Simulation summary

crystal & symmetry & system & functional & remark & result \\
\hline
Mg3Pd & P63/mmc & (11-20) surface, 11.5 Å film & PBEsol & - & E_surf 0.96 J/m2 \\
In6Pt4Ba & I-42m & (100)-oriented surface, 10.6 Å film & HISS & - & mean density of states in a window of roughly ±0.2 eV centred on E_F 0.429 states/eV per atom \\
Al3Ga7 & C2/m & (110)-oriented surface, 15.3 Å film & r²SCAN+D4 & - & E_surf 0.80 J/m2 \\
TaGaO4 & Pbcn & (010)-oriented surface, 17.4 Å film & PBEsol & - & conduction band minimum below the vacuum level 4.03 eV \\
ScNi & Pm-3m & (110) surface, 4.4 Å film & r2SCAN & - & mean density of states in a window of roughly ±0.2 eV centred on E_F 0.753 states/eV per atom \\
BaSrSbI & R3m & (11-20) surface, 4.9 Å film & HSE06 & - & calculated lowest direct bandgap 1.857 eV \\
Ti2SiAsTe2 & P-4m2 & - & LDA & without LO-TO splitting & highest-frequency Γ mode without LO–TO splitting 353 cm⁻¹ \\
CuB2SnO6 & P-1 & neutral B vacancy (VB), 30-atom cell & r²SCAN+rVV10 & - & total magnetic moment per cell 4 μ_B; largest atomic spin magnetic moment 0.926 μ_B \\
AlGa2Hf2 & Fdd2 & neutral N interstitial (N_i), 30-atom cell & HSE06 & - & mean density of states in a window of roughly ±0.4 eV centred on E_F 0.311 states/eV per atom \\
InAg2Se2S & Cc & Cd replacing In (CdIn), 1 in 6 & PBEsol & - & mean density of states in a window of roughly ±0.4 eV centred on E_F 0.528 states/eV per atom \\
wurtsalt ZrZnN2 & - & - & HISS & - & calculated band-gap energy 3.82 eV \\
Rb2TeSe2 & Cc & - & DD-PBE0 & - & calculated widest DOS gap near the Fermi level E_F 1.587 eV; calculated ε(lowest unoccupied) − ε(highest occupied) 1.587 eV \\
Al2Mo4WTa & R-3m & (11-20)-oriented surface, 8.9 Å film & HSE06 & - & mean density of states in a window of roughly ±0.2 eV centred on E_F 0.696 states/eV per atom \\
ZrTa2Pt2Se10 & P-3m1 & neutral Pt vacancy, 45-atom cell, from the pure elements & rVV10 & - & E_f 2.98 eV \\
SrTe2 & I4/mcm & (100)-oriented surface, 6.9 Å film & PBEsol & - & ionisation energy 5.14 eV \\
TaW2Mo2 & R-3m & - & OFR2 & - & calculated band-gap energy 0.00 eV \\